Simulation summary

We ran r2SCAN on Sb on Si's site next to interstitial O in diamond cubic Si (Fd-3m) (charge +1) (remark: such values missed their lab check; one k-point can split like atoms by about 0.3 eV; the frozen core may make Si's shifts 10 to 20% too large) and found that its initial-state Si 2p core-level shift (CLS, binding-energy scale) from pristine bulk for one atom in the shell 3.8 Å from the defect center, higher in value of the shell's 2 site classes is 0.59 eV, its initial-state Si 2p core-level binding-energy shift relative to the perfect crystal, averaged over 2 atoms 4.0 Å from the defect center is 0.35 eV, its defect-induced change in the 2p binding energy of one silicon atom 4.6 Å from the center of the defect (initial-state model, relative to the perfect crystal) is 0.02 eV, its defect-induced change in the 2p binding energy of one silicon atom 4.8 Å from the center of the defect (initial-state model, relative to the perfect crystal) is 0.28 eV, its initial-state Si 2p core-level binding-energy shift relative to the perfect crystal, averaged over 2 atoms 5.2 Å from the defect center is 0.26 eV and its defect-induced change in the 2p binding energy of one silicon atom 5.4 Å from the center of the defect (initial-state model, relative to the perfect crystal) is 0.28 eV.